DFT results

orthorhombic CaNbO₃, (0 1 2) slab by GGA-PBEsol (remark: perhaps lowered by a distortion) -> E_surf 1.3 J/m^2
Cu3Te2 [P4mm], (100) surface by r²SCAN -> E_surf 0.3 J/m^2
La₇LuTa₈O₈N₁₆ [Cm], (1 0 1̄) slab by r²SCAN -> E_surf 1.5 J/m^2
HfMnAs [Pnma], (1 1 2) slab by r²SCAN+rVV10 -> E_surf 1.8 J/m^2
V₃GaC [Cmcm], (0 1 0) slab by r²SCAN -> E_surf 2.4 J/m^2
Rh₃B [Pnma], (1 0 1) slab by r²SCAN -> E_surf 2.3 J/m^2
Zr₂ZnN [P6₃/mmc], (101̄1) slab by r²SCAN -> E_surf 1.5 J/m^2
LiCaSb [F4̄3m], (2 1 0) slab by r²SCAN+rVV10 -> E_surf 0.6 J/m^2
YAG (yttrium aluminum garnet), (1 1 0) slab by r²SCAN -> E_surf 2.2 J/m^2
ReGe2 [C2/m], (10-1) surface by r²SCAN -> E_surf 1.4 J/m^2
rhenium monosilicide (ReSi) [P2₁3], (3 2 1) slab by r²SCAN -> E_surf 2.6 J/m^2
Zr4InN2 [Cmcm], (023) surface by r²SCAN -> E_surf 1.7 J/m^2
Ca3Pd4As4 [Immm], (013) surface by r²SCAN -> E_surf 0.9 J/m^2
Bi₁₀Mo₃O₂₄ [C2], (1 0 0) slab by r²SCAN -> E_surf 0.8 J/m^2
ordered InAs₀.₂₅P₀.₇₅ [Amm2], (1 2 4) slab by r²SCAN+rVV10 -> E_surf 0.8 J/m^2
Heusler Ni₂ZrIn [Fm3̄m], (2 1 1) slab, spin polarization neglected by r²SCAN -> E_surf 1.9 J/m^2
Nd₃Au₃Sb₄ [I4̄3d], (3 1 0) slab by r²SCAN+rVV10 (remark: may be polar) -> E_surf 1.2 J/m^2
Zr2NbSi2 [P4/mbm], (201) surface by r²SCAN -> E_surf 2.2 J/m^2
BaAl2Sb2O7 [R32], (01-12) surface by r²SCAN+rVV10 -> E_surf 1.0 J/m^2
ZrGe₂O₆ [C2/c], (1 0 0) slab by r²SCAN -> E_surf 0.7 J/m^2
spinel cadmium indate [Fd3̄m], (1 0 0) slab by r²SCAN -> E_surf 1.2 J/m^2
Ti₂Pd₂Pt [Cmcm], (1 1 0) slab by r²SCAN+rVV10 -> E_surf 2.2 J/m^2
HfFeAl [Cmcm], (1 1 0) slab by r²SCAN -> E_surf 2.3 J/m^2
Fe7Sc(PO4)8 [P1], (102) surface by r²SCAN+U -> E_surf 0.5 J/m^2
magnesium tetraphosphide (MgP₄) [P2₁/c], (1 0 0) slab by r²SCAN (remark: may be polar) -> E_surf 1.4 J/m^2
K2SrTa2O7 [I4/mmm], (001) surface by r²SCAN -> E_surf 0.2 J/m^2
LiCe3S6 [Cmc21], (021) surface by r²SCAN+rVV10 -> E_surf 0.7 J/m^2
spinel LiTi₂O₄, (3 1 0) slab by r²SCAN -> E_surf 1.3 J/m^2
Y8WNi8Bi7 [F-43m], (101) surface by r²SCAN -> E_surf 1.2 J/m^2
MgZn [Pmma], (011) surface by r²SCAN (remark: perhaps lowered by a distortion) -> E_surf 0.8 J/m^2
Zn8GaTi7F48 [R-3], (01-12) surface by r²SCAN -> E_surf 0.3 J/m^2
Nb₄AlSb₂ [I4/mcm], (1 1 0) slab by r²SCAN -> E_surf 1.3 J/m^2